Computed values

r2SCAN+rVV10 run on Bi₄GeSTe₆ [P3̄m1] finished: isochoric specific heat at 298 K = 0.172 J/(g K)
r2SCAN+rVV10 run on Ag₃Se₄Ta [P4̄3m] finished: isochoric specific heat at 298 K = 0.233 J/(g K)
r2SCAN+rVV10 run on RbTbTe₃Zn [Cmcm] finished: isochoric specific heat at 298 K = 0.211 J/(g K)
r2SCAN+U run on MgNi₄O₈ [R3̄m] finished: isochoric specific heat at 298 K = 0.572 J/(g K)
r2SCAN+rVV10 run on GeI₆Mg₂ [P3̄1m] finished: isochoric specific heat at 298 K = 0.247 J/(g K)
DFT-r2SCAN run on 1:2 ordered perovskite barium magnesium tantalate finished: isochoric specific heat at 298 K = 0.321 J/(g K)
r2SCAN+rVV10 run on ordered Mg₀.₅Zn₀.₅Se [Cm] finished: isochoric specific heat at 298 K = 0.375 J/(g K)
DFT-r2SCAN run on CaF₄Mg [C2/c] finished: isochoric specific heat at 298 K = 0.895 J/(g K)
DFT-r2SCAN run on Al₃As₂CuSe₂ [P4̄m2] finished: isochoric specific heat at 298 K = 0.397 J/(g K)
DFT-r2SCAN run on F₁₂Np₂Sr [I4/mcm] finished: isochoric specific heat at 298 K = 0.411 J/(g K)
DFT-r2SCAN run on Al₃Ca₂H₃O₈ [Cmce] finished: isochoric specific heat at 298 K = 0.862 J/(g K)
DFT-r2SCAN run on Al₃CuP₂Se₂ [P4̄m2] finished: isochoric specific heat at 298 K = 0.476 J/(g K)
DFT-r2SCAN run on AgGa₅S₈ [P4̄2m] finished: isochoric specific heat at 298 K = 0.437 J/(g K)
r2SCAN+rVV10 run on CaSn2O3 [Pnma] finished: isochoric specific heat at 298 K = 0.387 J/(g K)
r2SCAN+rVV10 run on AlGaMgSe₄ [I4̄] finished: isochoric specific heat at 298 K = 0.366 J/(g K)
DFT-r2SCAN run on AgZnPO4 [P21/c] finished: isochoric specific heat at 298 K = 0.462 J/(g K)
DFT-r2SCAN run on O₈PVY₂ [I4̄m2] finished: isochoric specific heat at 298 K = 0.539 J/(g K)
r2SCAN+rVV10 run on scandium iodate [R3̄] finished: isochoric specific heat at 298 K = 0.433 J/(g K)
DFT-r2SCAN run on B₄Ba₅F₂O₁₂Zn₂ [C2/c] finished: isochoric specific heat at 298 K = 0.414 J/(g K)
DFT-r2SCAN run on Cd2OS [I-42d] finished: isochoric specific heat at 298 K = 0.326 J/(g K)
r2SCAN+U run on iron chlorine boracite [R3c] finished: isochoric specific heat at 298 K = 0.669 J/(g K)
r2SCAN+U run on nickel(II) oxalate [P2₁/c] finished: isochoric specific heat at 298 K = 0.693 J/(g K)
DFT-r2SCAN run on Hf₂N₂S [P6₃/mmc] finished: isochoric specific heat at 298 K = 0.233 J/(g K)
DFT-r2SCAN run on BLa₃O₉W [P6₃] finished: isochoric specific heat at 298 K = 0.342 J/(g K)
r2SCAN+rVV10 run on BaS₃SrZn [Pnma] finished: isochoric specific heat at 298 K = 0.363 J/(g K)
DFT-r2SCAN run on ErLiS₂ [R3̄m] finished: isochoric specific heat at 298 K = 0.386 J/(g K)
r2SCAN+U run on CaMg₃₀O₃₂V [P4/mmm] finished: isochoric specific heat at 298 K = 0.888 J/(g K)
DFT-r2SCAN run on CaGe4O9 [C2] finished: isochoric specific heat at 298 K = 0.524 J/(g K)
r2SCAN+U run on MgV4O9 [P4/n] finished: isochoric specific heat at 298 K = 0.680 J/(g K)
DFT-r2SCAN run on Ag₂LiO₄V [I4̄] finished: isochoric specific heat at 298 K = 0.463 J/(g K)
DFT-r2SCAN run on Cu2BeGeS4 [I-42m] finished: isochoric specific heat at 298 K = 0.511 J/(g K)
r2SCAN+rVV10 run on half-Heusler BiCePd finished: isochoric specific heat at 298 K = 0.161 J/(g K)